DFT results

Q: What does r²SCAN+rVV10 give for terbium diantimonide (TbSb2) in Cmce, orthorhombic?
A: The imaginary part of the interband dielectric function at 3 eV is 15 and the imaginary part of the interband dielectric function at 5 eV is 10.

Task: estimate the r²SCAN+U result for FeAs2O4 in P4_2/mbc, tetragonal.
Answer: mean Bader basin volume V_Bader of Fe 9.2 Å³, mean Bader basin volume V_Bader of As 19.5 Å³ and mean Bader basin volume V_Bader of O 13.5 Å³

Q: What does DFT-r2SCAN give for LiAg2F4 in Fddd, orthorhombic?
A: The ΔEf is -1.77 eV/atom.

Q: What does r²SCAN+U give for SrV2O4 in Pmmn, orthorhombic?
A: The me* is 8.60 m_e.

Task: estimate the DFT-r2SCAN result for ScRuAs in Ima2, orthorhombic.
Answer: number of 3d electrons per scandium atom in filled states 1.9, centroid of the occupied Sc 3d PDOS (EF = 0) -2.72 eV, number of 4d electrons per ruthenium atom in filled states 7.4, centroid of the occupied Ru 4d PDOS (EF = 0) -2.47 eV, number of 4s electrons per arsenic atom in filled states 1.5 and centroid of the occupied As 4s PDOS (EF = 0) -12.28 eV

Q: What does DFT-r2SCAN give for TiNi5Zn2 in I4/mmm, tetragonal?
A: The imaginary part of the interband dielectric function at 3 eV is 15 and the imaginary part of the interband dielectric function at 5 eV is 6.6.

Task: estimate the DFT-r2SCAN result for Pd2Au3Sn8 in P2/m.
Answer: computed VBM–CBM gap 0.00 eV

Task: estimate the DFT-r2SCAN result for Co4Pt3 in I4/mmm.
Answer: R at λ = 450 nm 65 %, R at λ = 550 nm 71 %, R at λ = 633 nm 71 % and R at λ = 650 nm 71 %